DFT results

According to hybrid DFT (HSE06), the SnB4S7 (100) surface (space group Pmn21) (terminated by half a plane of SnS over BS2, from the bulk band edges) has an ionization potential of 5.80 eV. At the r2SCAN+rVV10 level, the 1T-GeI2 (0001) surface (terminated by I over Ge, from the bulk band edges) shows an ionization potential of 5.89 eV. According to hybrid DFT (HSE06), the (103) surface of BaYFe2O5 (space group P4/mmm) (ending in 0.5 O (out of YO) over O, Ba and Fe, from the bulk band edges) has an ionization potential of 3.46 eV. According to hybrid DFT (HSE06), the double perovskite Sr2InIrO6 (011) surface (terminated by 2 In over O, from the bulk band edges) has an ionization potential of 5.40 eV. At the hybrid DFT (HSE06) level, the In2SnTe (110) surface (space group I-42d) (terminated by In over SnTe, from the bulk band edges) shows an ionization potential of 4.73 eV. At the hybrid DFT (HSE06) level, the Co3Sb4O6F6 (10-11) surface (space group R3) (terminated by Sb over O (out of OF) and OF, from the bulk band edges) shows an ionization potential of 6.16 eV. At the hybrid DFT (HSE06) level, the HgCN2 (010) surface (space group P21/c) (terminated by CN2 over Hg, from the bulk band edges) shows an ionization potential of 7.27 eV. According to hybrid DFT (HSE06), the SrNi2F6 (10-10) surface (space group P-31m) (terminated by Ni over 2 F, from the bulk band edges) has an ionization potential of 8.25 eV. At the hybrid DFT (HSE06) level, the ordered Sr0.5Ca0.5ZnF4 (101) surface (space group I-4) (terminated by CaF over F, from the bulk band edges) shows an ionization potential of 8.62 eV. At the hybrid DFT (HSE06) level, the La2MgZnSe5 (010) surface (space group Cmc21) (terminated by Se over Mg, from the bulk band edges) shows an ionization potential of 5.83 eV. According to DFT (r2SCAN), the β-Y2Si2O7 (110) surface (space group C2/m) (terminated by 2 O over Y, from the bulk band edges) has an ionization potential of 7.04 eV. At the DFT (r2SCAN) level, the (100) face of jeppeite (K2Ti6O13) (terminated by half a plane of O over K, from the bulk band edges) shows an ionization potential of 6.17 eV.